Calculated properties

Calculations on a C atom (bonded to O and W, and to O of the surface) of intact adsorbed W(CO)6 on HfO₂(1̄11) (monoclinic, clean surface) (θ = 0.76 nm⁻²) with PBEsol ΔSCF on r²SCAN+rVV10 geometries (remark: its lab check passed, but had no case like this; less sure, as electrons probably drifted into a level that the hole pulls down) yield a C 1s binding energy (referenced to the vacuum level of the adsorbate-free surface, calibrated to one measured line) of 292.27 eV. Calculations on a C atom (bonded to 3 H and Pt, and to Ta of the surface) of intact adsorbed Pt(MeCp)Me3 on bare, distorted (100) surface of cubic TaN (θ = 0.65 nm⁻²) with PBEsol ΔSCF on r²SCAN+rVV10 geometries (remark: its lab check passed, but had no case like this; the thin slab distorts; the surface is metastable, as it has a lower form; partly dissociated, with a bond stretched by over 18%; the slab is probably too thin, so it may be 0.4 eV off) yield a binding energy of the C 1s photoemission line (zero at the Fermi level, calibrated using one measured line) of 284.03 eV. Calculations on a C atom (in C5H5MgO3; bonded to H, 2 C and Mg) of the adsorbed product of the step O-Mg(C5H5)* + O3 → O-Mg(C5H5O3)* (earlier: MgCp2 binds at O-H and loses Cp as CpH) on α-cristobalite SiO2(101) with 4.9 single silanols per nm² (coverage 0.61 per nm²) with r²SCAN ΔSCF on r²SCAN+rVV10 geometries (remark: its lab check passed, but had no case like this; the product may have lower forms) yield a C 1s binding energy (referenced to the vacuum level of the adsorbate-free surface, calibrated to one measured line) of 288.34 eV. With HSE06 ΔSCF on r²SCAN+rVV10 geometries, we obtain for a C atom (in C5HF6O2; bonded to O and 2 C; one of 2 alike) of reacted hexafluoroacetylacetone (enol) (split into C5HF6O2 (on Cu) and H (on O)) on clean Cu₂O(111) slab (θ = 0.81 nm⁻²) (remark: its lab check passed, but had no case like this; another termination may be more stable; the surface is metastable, as it has a lower form; includes a rearrangement of the slab; other products may be lower; less sure, as electrons probably drifted into a level that the hole pulls down) a C 1s binding energy (referenced to the vacuum level of the adsorbate-free surface, calibrated to one measured line) of 292.08 eV. Calculations on a C atom (in C11H10Co2O5; bonded to O and Co, and to 4 W of the surface) of the adsorbed product of the step CCTBA → CO* + C11H10Co2O5* (CCTBA dissociates at its Co-C bond) on clean W(110) (θ = 0.88 nm⁻²) with r²SCAN ΔSCF on r²SCAN+rVV10 geometries (remark: its lab check passed, but had no case like this; the product may have lower forms) yield a binding energy of the C 1s photoemission line (zero at the Fermi level, calibrated using one measured line) of 284.49 eV. With r²SCAN ΔSCF on r²SCAN+rVV10 geometries, we obtain for a C atom (bonded to 2 H, N and C) of intact adsorbed HNEtMe on clean Ir(111) (θ = 0.98 nm⁻²) (remark: its lab check passed, but had no case like this) a binding energy of the C 1s photoemission line (zero at the Fermi level, calibrated using one measured line) of 285.50 eV. Calculations on a C atom (bonded to 2 C and O, and to Al of the surface) of intact adsorbed hexafluoroacetylacetone (enol) on clean Al(111) (θ = 0.91 nm⁻²) with PBEsol ΔSCF on r²SCAN+rVV10 geometries (remark: its lab check passed, but had no case like this) yield a binding energy of the C 1s photoemission line (zero at the Fermi level, calibrated using one measured line) of 286.24 eV. With HSE06 ΔSCF on r²SCAN+rVV10 geometries, we obtain for a C atom (bonded to 3 H and C; 2.4 Å above the adsorbate-free surface's top heavy atom) of intact adsorbed acetylacetone (enol) on hydroxyl-terminated alpha-Al₂O₃(0001) with 5.1 terminal and 5.1 bridging OH groups per square nanometer (θ = 0.73 nm⁻²) (remark: a bond of the surface opens) a C 1s binding energy (referenced to the vacuum level of the adsorbate-free surface, calibrated to one measured line) of 292.00 eV. With PBEsol ΔSCF on r²SCAN+rVV10 geometries, we obtain for a C atom (bonded to 3 H and C; C-C 1.51 Å) of intact adsorbed acetylacetone (enol) on clean Pt(111) (θ = 0.94 nm⁻²) (remark: its lab check passed, but had no case like this) a binding energy of the C 1s photoemission line (zero at the Fermi level, calibrated using one measured line) of 284.03 eV. Calculations on a C atom (in C2H5S; bonded to 2 H, C and S) of reacted EtSH (split into C2H5S (on Ni) and H (on Ni)) on bare Ni(111) (coverage 1.20 per nm²) with PBEsol ΔSCF on r²SCAN+rVV10 geometries (remark: its lab check passed, but had no case like this; other products may be lower) yield a binding energy of the C 1s photoemission line (zero at the Fermi level, calibrated using one measured line) of 284.88 eV. Calculations on a C atom (in CH4GaO; bonded to 3 H and Ga) of the adsorbed product of the step O-GaMe2* + H2O → O-GaMe(OH)* + CH4 (earlier: GaMe3 binds at O-H and loses Me as CH4) on hydroxylated wurtzite ZnO(0001), with 5.6 bridging OH per nm² (coverage 0.92 per nm²) with PBEsol ΔSCF on r²SCAN+rVV10 geometries (remark: its lab check passed, but had no case like this; the slab has an unscreened polarization field; the slab's own field lowers the top's lines by roughly 0.2 eV against the substrate's; the product may have lower forms) yield a C 1s binding energy (referenced to the vacuum level of the adsorbate-free surface, calibrated to one measured line) of 287.62 eV. Calculations on a C atom (bonded to 3 H and Al; C-Al 1.97 Å) of intact adsorbed AlMe2Cl on clean GaAs(110) slab (θ = 0.74 nm⁻²) with HSE06 ΔSCF on r²SCAN+rVV10 geometries (remark: its lab check passed, but had no case like this) yield a C 1s binding energy (referenced to the vacuum level of the adsorbate-free surface, calibrated to one measured line) of 288.18 eV. With RPBE ΔSCF on r²SCAN+rVV10 geometries, we obtain for a C atom (in C2H6N; bonded to 3 H and N; one of 2 alike) of the adsorbed product of the step SiMe3(NMe2) → SiMe3* + NMe2* on clean Re(0001) (θ = 0.95 nm⁻²) (remark: its lab check passed, but had no case like this; the product may have lower forms) a binding energy of the C 1s photoemission line (zero at the Fermi level, calibrated using one measured line) of 285.25 eV. Calculations on a C atom (bonded to 3 H and C) of intact adsorbed BuNH2 on clean Co(0001) (θ = 1.19 nm⁻²) with PBEsol ΔSCF on r²SCAN+rVV10 geometries (remark: its lab check passed, but had no case like this; the hole is probably overscreened in this small cell) yield a binding energy of the C 1s photoemission line (zero at the Fermi level, calibrated using one measured line) of 284.71 eV. Calculations on a C atom (bonded to 3 H and F) of intact adsorbed CH3F on clean TiN(100) slab (θ = 0.86 nm⁻²) with r²SCAN ΔSCF on r²SCAN+rVV10 geometries (remark: its lab check passed, but had no case like this; the hole is probably overscreened in this small cell) yield a binding energy of the C 1s photoemission line (zero at the Fermi level, calibrated using one measured line) of 288.22 eV. With RPBE ΔSCF on r²SCAN+rVV10 geometries, we obtain for a C atom (bonded to 3 H and C) of intact adsorbed HexSH on bare Cu(111) (coverage 0.67 per nm²) (remark: its lab check passed, but had no case like this) a binding energy of the C 1s photoemission line (zero at the Fermi level, calibrated using one measured line) of 284.49 eV.